r2SCAN run on Ru5IrGa6 in Immm finished: mean interband ε2 from 800 to 2500 nm = 8.1